Simulation summary

Within r2SCAN, the (310) surface of TaW in C2/m (ending in TaW over TaW) is found to have a specific surface energy of 3.05 J m⁻².
Within r2SCAN, the (110) scheelite-type zirconium orthosilicate surface (2 O termination above ZrSi) is found to have a specific surface energy of 1.48 J m⁻².
the (001) tetragonal K2SrTa2O7 surface in I4/mmm (K termination above O) was studied in r2SCAN, where its specific surface energy equals 0.24 J m⁻².
Within r2SCAN, the (10-2) γ0-lithium zinc silicate surface (Li termination above O) is found to have a specific surface energy of 0.88 J m⁻².
the (10-11) layered lithium niobite surface (a half-occupied layer of Li termination above Nb) was studied in r2SCAN, where its specific surface energy equals 1.95 J m⁻².
the (001) tetragonal TlCu4Se3 surface in P4/mmm (a half-occupied layer of Tl termination above Se) was studied in r2SCAN, where its specific surface energy equals 0.20 J m⁻².
The (101) surface of BaSr2AlO4F in I4/mcm (ending in half a plane of O2F over Sr, O, BaAl, O, Sr, O2F and Sr) was studied in r2SCAN, where its specific surface energy equals 0.98 J m⁻².
Within r2SCAN+U+rVV10, the (100) monoclinic MnC2O4·2H2O surface in C2/c (H termination above O) is found to have a specific surface energy of 0.31 J m⁻².
the (210) pyrite-type zinc diselenide surface (a half-occupied layer of Zn termination above Se) was studied in r2SCAN, where its specific surface energy equals 0.28 J m⁻².
Within r2SCAN, the (111) orthorhombic CoAl6 surface in Cmcm (Al termination above Al, Al and Al) is found to have a specific surface energy of 0.96 J m⁻².
Within r2SCAN, the (10-11) CaCu5-type YNi5 surface (a half-occupied layer of Ni termination above Ni and YNi2) is found to have a specific surface energy of 2.21 J m⁻².
Within r2SCAN, the (010) monoclinic AgAlSeS surface in Cc (AgSe termination above Al) is found to have a specific surface energy of 0.47 J m⁻².
the (101) antiferroelectric sodium cyanide surface (CN termination above Na) was studied in r2SCAN, where its specific surface energy equals 0.18 J m⁻².
the (10-10) hexagonal lead(II) selenide surface in P6_3mc (Se termination above 2 Pb) was studied in r2SCAN+rVV10, where its specific surface energy equals 0.46 J m⁻².
Within r2SCAN, the (011) surface of Nd3Cu4Ge4 in Immm (ending in Nd over Cu and Ge) is found to have a specific surface energy of 1.23 J m⁻².
Within r2SCAN, the (001) tetragonal EuCuOSe surface in P4/nmm (a half-occupied layer of Cu termination above Se) is found to have a specific surface energy of 0.80 J m⁻².
Within r2SCAN, the (10-10) surface of Ba3Sc2WO9 in P-3m1 (ending in half a plane of O over BaSc) is found to have a specific surface energy of 1.27 J m⁻².
Within r2SCAN+rVV10, the (10-11) surface of Tb5Sb3 in P63/mcm (ending in half a plane of Tb over Sb) is found to have a specific surface energy of 1.25 J m⁻².
Within r2SCAN, the (100) monoclinic NiIr surface in C2/m (NiIr termination above NiIr) is found to have a specific surface energy of 2.47 J m⁻².
In experiments on Al (fcc, Fm-3m), the mean surface energy is 1.14 J/m². Within r2SCAN, the (100) alpha-aluminum surface (Al termination above Al) is found to have a specific surface energy of 1.09 J m⁻².
the (100) monoclinic K3H5P4O14 surface in C2/c (a half-occupied layer of H termination above O) was studied in r2SCAN, where its specific surface energy equals 0.24 J m⁻².
the (0001) hexagonal CaZnSi surface in P6_3/mmc (a half-occupied layer of Ca termination above ZnSi) was studied in r2SCAN, where its specific surface energy equals 1.04 J m⁻².
the (110) monoclinic La5Au2 surface in C2/c (La termination above Au) was studied in r2SCAN, where its specific surface energy equals 0.93 J m⁻².
the (001) triclinic copper(II) pyrovanadate surface in P-1 (a half-occupied layer of Cu termination above O, 2 O and V) was studied in r2SCAN, where its specific surface energy equals 0.64 J m⁻².
the (101) tetragonal ordered HgSe0.5S0.5 surface in I-42d (a half-occupied layer of Hg termination above Se) was studied in r2SCAN+rVV10, where its specific surface energy equals 0.39 J m⁻².
Within r2SCAN, the (101) β-molybdenum digermanide surface in I4/mmm (Ge termination above Mo) is found to have a specific surface energy of 1.64 J m⁻².
The (001) surface of CsErSiS4 in P212121 (ending in Cs over S) was studied in r2SCAN+rVV10, where its specific surface energy equals 0.26 J m⁻².
Within r2SCAN, the (011) triclinic cadmium pyrophosphate surface in P-1 (a half-occupied layer of O termination above Cd) is found to have a specific surface energy of 0.45 J m⁻².
Within r2SCAN, the (010) monoclinic copper germanium sulfide surface in Cc (CuGeS2 termination above Cu2S2) is found to have a specific surface energy of 0.48 J m⁻².
Within r2SCAN+U, the (11-4) monoclinic Ti3V2O9 surface in C2/c (2 O (out of Ti2O9) termination above Ti2O7 (out of Ti2O9) and Ti2V4) is found to have a specific surface energy of 1.15 J m⁻².
Within r2SCAN, the (110) tetragonal Ta2Co2AlSb surface in I-42d (Ta2Co2AlSb termination above Ta2Co2AlSb) is found to have a specific surface energy of 2.51 J m⁻².
The (01-15) surface of Sr3Cr2O8 in R-3m (ending in O over 2 O) was studied in r2SCAN, where its specific surface energy equals 0.68 J m⁻².